First-principles data

Calculations on BaSrAg2PSb [Imm2] (at the lattice parameters of BaSrAg2AsSb) with DFT-r2SCAN yield a density of states within about 0.4 eV of the Fermi energy of 0.057 states/eV per atom.
With LAK, we obtain for Cu4Al [P2_13] (+2% (001) biaxial strain) (remark: doubtful) a density of states within about 0.4 eV of the Fermi energy of 0.270 states/eV per atom.
Calculations on Mn2Ge [P6_3/mmc] (ferromagnetic (11-20) planes stacked antiferromagnetically) with DFT-HSE06 yield a density of states within about 0.4 eV of the Fermi energy of 0.303 states/eV per atom and a largest atomic spin magnetic moment of 3.832 μB.
With DFT-HSE06, we obtain for Y5HfN6 [C2/m] (at p = 10 GPa) a density of states within about 0.4 eV of the Fermi energy of 0.103 states/eV per atom.
Calculations on W3GaC2 [P6_3/mmc] (at the lattice parameters of Ta3GaC2) with DFT (LDA) yield a density of states within about 0.4 eV of the Fermi energy of 0.634 states/eV per atom.
Calculations on Fe3Ir2PdNi6 [Pmm2] (+2.4% (001) biaxial strain) with DFT-r2SCAN yield a density of states within about 0.4 eV of the Fermi energy of 0.698 states/eV per atom, a spin polarization near the Fermi level of -32.53 % and a largest atomic spin magnetic moment of 3.231 μB.
With SCAN+rVV10, we obtain for Al3B5N5As3 [P3m1] (on the lattice of Al3B5N5P3) a density of states within about 0.4 eV of the Fermi energy of 0.298 states/eV per atom.
Calculations on CrMnSb2O8 [Cmmm] (+1.5% shear, axes [010] and [100]) with DFT-PBEsol yield a density of states within about 0.4 eV of the Fermi energy of 0.248 states/eV per atom, a spin polarization near the Fermi level of 58.67 %, a largest atomic spin magnetic moment of 3.046 μB, a strain energy per atom of 0.306 meV/atom and a shear stress component of 0.600 GPa.
With DFT-PBEsol, we obtain for ferrous molybdate [Cmcm] (at the lattice parameters of CuMoO4) a density of states within about 0.4 eV of the Fermi energy of 0.420 states/eV per atom, a spin polarization near the Fermi level of -99.90 % and a largest atomic spin magnetic moment of 3.345 μB.
Calculations on Ba5Ga5Sn [P-6m2] (+1.2% (0001) biaxial strain) with DFT (LDA) yield a density of states within about 0.4 eV of the Fermi energy of 0.398 states/eV per atom.
Calculations on RuZr5N5 [C2/m] (uniaxial [100] strain of +3%, laterally clamped) with rMS-RPBEl yield a density of states within about 0.4 eV of the Fermi energy of 0.533 states/eV per atom.
Calculations on Al9Ga3N2 [P-3m1] with MS-B86bl yield a density of states within about 0.4 eV of the Fermi energy of 0.328 states/eV per atom.
With DFT-PBEsol, we obtain for La2CoGa8 [P4/mmm] (under uniaxial strain of -2% in the [100] direction) a density of states within about 0.4 eV of the Fermi energy of 0.403 states/eV per atom, a strain energy per atom of 3.646 meV/atom and a uniaxial tensile stress (negative in compression) of -3.014 GPa.
With DFT-r2SCAN, we obtain for CuNiO2 [Pmmm] (under uniaxial strain of -1% in the [010] direction) a density of states within about 0.4 eV of the Fermi energy of 0.497 states/eV per atom, a strain energy per atom of 0.684 meV/atom and a uniaxial tensile stress (negative in compression) of -2.050 GPa.
With DFT-PBEsol, we obtain for AlMn [P4/mmm] (-1.2% biaxial strain in the (001) plane) (remark: not the ground state) a density of states within about 0.4 eV of the Fermi energy of 1.338 states/eV per atom, a largest atomic spin magnetic moment of 1.585 μB, a strain energy per atom of 1.948 meV/atom and a half-trace of the in-plane stress tensor (compression negative) of -2.149 GPa. In experiments on unstrained AlMn (τ, P4/mmm), the ordered moment is 1.94 μB (for Mn).
Calculations on YCo2Si2 [I4/mmm] with DFT-HSE06 yield a density of states within about 0.4 eV of the Fermi energy of 0.245 states/eV per atom.
With DFT-HSE06, we obtain for Au6In5Bi [R32] (+3% uniaxial strain along [1-100]) a density of states within about 0.4 eV of the Fermi energy of 0.315 states/eV per atom, a strain energy per atom of 1.981 meV/atom and a uniaxial tensile stress (negative in compression) of 1.210 GPa.
Calculations on HfTa3Si2C6 [P3m1] with DFT-PBEsol yield a density of states within about 0.4 eV of the Fermi energy of 0.264 states/eV per atom.
With PBEsol+SOC, we obtain for spinel tricobalt tetraselenide a density of states within about 0.4 eV of the Fermi energy of 0.730 states/eV per atom.
Calculations on Sc8Pt4Cu2ZnCd [P2/m] (-0.8% (001) biaxial strain) with HISS yield a density of states within about 0.4 eV of the Fermi energy of 0.425 states/eV per atom.
Calculations on TaNbCo4 [P-3m1] with HISS yield a density of states within about 0.4 eV of the Fermi energy of 0.379 states/eV per atom, a spin polarization near the Fermi level of 14.58 % and a largest atomic spin magnetic moment of 2.169 μB.
With GFN1-xTB (tight binding), we obtain for WTiSSe3 [C2/m] (at p = 0.5 GPa) a density of states within about 0.4 eV of the Fermi energy of 0.769 states/eV per atom.
With LAK, we obtain for NdRh6Ge4 [P-6m2] (at p = 16 GPa) a density of states within about 0.4 eV of the Fermi energy of 0.345 states/eV per atom.
Calculations on MgZnLa2In2 [Cmcm] with DFT-HSE06 yield a density of states within about 0.4 eV of the Fermi energy of 0.746 states/eV per atom.